Simulation summary

| Formula | Symmetry | Case | Method | Remark | Result |
|---|---|---|---|---|---|
| ZrTiTe4 | - | sheet, -3% biaxial strain in its plane | PET-OMat-S (machine-learned potential) | - | strain energy per atom 13.29 meV per atom; mean in-plane 2D stress (positive = tensile) -1.649 N/m |
| galena (lead sulfide) | Fm-3m | strained +3.6% in shear between [001] and [110] | r2SCAN+SOC | - | strain energy per atom 2.032 meV per atom; shear component of the stress tensor 0.647 GPa |
| Pt6GeSi2 | P-62m | +2% biaxial strain in the (0001) plane, other dimensions held | DFT-PBE | doubtful | strain energy per atom 13.50 meV per atom |
| Ni6Pt7Co | C2/m | +1.5% [001] uniaxial strain | MACE-MPA-0 (machine-learned potential) | - | strain energy per atom 1.843 meV per atom; uniaxial stress (+ tensile, − compressive) 2.944 GPa |
| silica | I41/amd | under biaxial strain of +4.5% in the (100) plane, other dimensions fixed | DFT-PBEsol | - | strain energy per atom 53.47 meV per atom; mean biaxial stress (tension positive) 20.31 GPa |
| MgZn2SeTe2 | Imm2 | -2.4% biaxial strain in the (001) plane, other dimensions held | PET-OMat-S+D3(BJ) (machine-learned potential) | - | strain energy per atom 11.02 meV per atom; mean biaxial stress (tension positive) -2.804 GPa |
| Cu2TiHfGe2 | I4mm | biaxial ε∥ = +3.6%, (110) plane | SevenNet-0 (machine-learned potential) | - | strain energy per atom 22.53 meV per atom; mean biaxial stress (tension positive) 6.345 GPa |
| SnSiGe2 | R3m | biaxial ε∥ = +3%, (0001) plane | GFN1-xTB (tight binding) | - | strain energy per atom 15.90 meV per atom; mean biaxial stress (tension positive) 3.158 GPa |
| stannous sulfate | - | sheet, under an in-plane biaxial strain of +0.5% | PET-OMat-S+D3(BJ) (machine-learned potential) | - | strain energy per atom 0.071 meV per atom; mean in-plane 2D stress (positive = tensile) 0.068 N/m |
| Cd2Zn2Se3Te | Cm | -4.5% biaxial strain in the (001) plane | SevenNet-0 (machine-learned potential) | - | strain energy per atom 20.27 meV per atom; mean biaxial stress (tension positive) -2.614 GPa |
| Al6CoRu3 | P3m1 | ε = +1% along [1-100], all other strain components zero | SevenNet-l3i5 (machine-learned potential) | - | strain energy per atom 0.817 meV per atom; uniaxial stress (+ tensile, − compressive) 1.722 GPa |
| zinc-blende ZnS | F-43m | -2% uniaxial strain along [111] | MACE-MPA-0 (machine-learned potential) | - | strain energy per atom 2.939 meV per atom; uniaxial stress (+ tensile, − compressive) -2.321 GPa |
| SnZrSe4 | P-3m1 | biaxial ε∥ = -1%, (0001) plane | PBE+D3(BJ) | - | strain energy per atom 2.296 meV per atom; mean biaxial stress (tension positive) -1.369 GPa |
| Ru2CoNiSi8 | C2/m | +2% biaxial strain in the (001) plane, other dimensions held | MACE-MPA-0 (machine-learned potential) | - | strain energy per atom 13.85 meV per atom; mean biaxial stress (tension positive) 7.522 GPa |
| zirconium diselenide | P-3m1 | -1% [1-100] uniaxial strain | DFT (LDA) | - | strain energy per atom 0.848 meV per atom; uniaxial stress (+ tensile, − compressive) -1.154 GPa |
| RuOS | Pmn21 | biaxial ε∥ = +0.8%, (001) plane | DFT-PBEsol | - | strain energy per atom 1.728 meV per atom; mean biaxial stress (tension positive) 3.080 GPa |
| Sr2SiCO6 | R32 | biaxial ε∥ = +1%, (0001) plane | DFT-PBE | - | strain energy per atom 0.955 meV per atom; mean biaxial stress (tension positive) 1.031 GPa |
| Hf2ZrTiO8 | Pm | +1.5% biaxial strain in the (010) plane | SevenNet-0+D3(BJ) (machine-learned potential) | - | strain energy per atom 4.424 meV per atom; mean biaxial stress (tension positive) 4.089 GPa |
| SnMgAs2 | R3m | +0.75% [11-20] uniaxial strain | DFT-PBEsol | - | strain energy per atom 0.242 meV per atom; uniaxial stress (+ tensile, − compressive) 0.378 GPa |
| CuAu-ordered AlGaAs2 | P-4m2 | +1% uniaxial strain along [100] | GFN1-xTB (tight binding) | - | strain energy per atom 0.545 meV per atom; uniaxial stress (+ tensile, − compressive) 0.752 GPa |
| CoPdSbAs | Pmm2 | +2.4% biaxial strain in the (001) plane | PET-OMAD-S (machine-learned potential) | - | strain energy per atom 8.609 meV per atom; mean biaxial stress (tension positive) 3.351 GPa |
| Fe4CoNi | Pm | +2.25% shear strain between [100] and [010] | PET-OMat-S (machine-learned potential) | - | strain energy per atom 1.165 meV per atom; shear component of the stress tensor 1.447 GPa |
| rosiaite-type calcium metaantimonate | - | ε = +2.25% along [1-100], all other strain components zero | DFT-PBEsol | - | strain energy per atom 4.743 meV per atom; uniaxial stress (+ tensile, − compressive) 5.356 GPa |
| CoMgO2 | Cm | biaxial ε∥ = -1%, (100) plane | rigid-ion Morse (force field) | - | strain energy per atom 0.854 meV per atom; mean biaxial stress (tension positive) -1.130 GPa |